First-principles data

Calculations on the β-Al0.5Ga1.5O3/β-Al1.5Ga0.5O3 interface, pseudomorphic on β-Al1.5Ga0.5O3(001) with a dielectric-dependent hybrid + SOC yield an electron barrier from the first layer into the second of 1.048 eV, a calculated first layer's gap of 5.741 eV and a calculated second layer's gap of 7.041 eV. Calculations on Pt-for-Al substitution at the interface of an Al(001) film on Si(001) (2D concentration of 1.69×10¹⁴ atoms per cm²) with HSE06 hybrid DFT (remark: the contact is strongly strained; an idealized interface; the same calculation in r2SCAN failed its lab check) yield a segregation energy (from the interior of Al) of -0.39 eV. Calculations on Pd2Si (0001)/LaGa2 (0001) with r2SCAN+rVV10 yield a work of separation of 2.68 J/m², a shortest distance across of 2.77 Å and a contact potential of 1.24 eV. Calculations on crystalline CrNb/a-Al2O3, with 7 O/nm² at the interface with r2SCAN meta-GGA (remark: a learned potential made the glass) yield a work function of the parted electrode of 4.713 eV and a unrelaxed work of separation of 2.730 J/m². With r2SCAN+rVV10, we obtain for TiSe2 (0001)/PbF2 (111) a shortest distance across of 3.03 Å and an interface dipole of -0.13 eV. With dielectric-dependent PBE0, we obtain for amorphous Sc0.8Mg0.2O1.4 on 4H-SiC (remark: a learned potential made the glass) a calculated insulator gap of 5.965 eV. Calculations on BeS (110)/t-HfO2 (001) with r2SCAN+rVV10 yield a work of separation of 0.85 J/m², a shortest distance across of 1.60 Å and an interface dipole of 0.40 eV. With r2SCAN meta-GGA, we obtain for Zr-for-Mo substitution at the interface of an Mo(110) film on 4H-SiC(0001) (2D concentration of 1.22×10¹⁴ atoms per cm²) (remark: an idealized interface; this method failed its lab check on Si and Ge) a shift of the electron barrier (doped less clean) of 0.07 eV. Calculations on GeAsSe (001)/SnTe (100) with r2SCAN+rVV10 yield a work of separation of 0.31 J/m², a shortest distance across of 3.39 Å and an interface dipole of 0.00 eV. With r2SCAN+rVV10, we obtain for Fm-3m RbI(100) on R-3m Bi2Se3(0001) a work of separation of 0.22 J/m², a shortest distance across of 3.71 Å and an interface dipole of -0.20 eV. Calculations on PrMg (110)/Mg2Ge (111) with r2SCAN+rVV10 (remark: this method failed a lab check: work of separation) yield a work of separation of 1.27 J/m². Calculations on SiGe (110)/Bi2MgO6 (110) with r2SCAN+rVV10 yield a work of separation of 4.64 J/m², a shortest distance across of 1.60 Å and an interface dipole of -1.80 eV.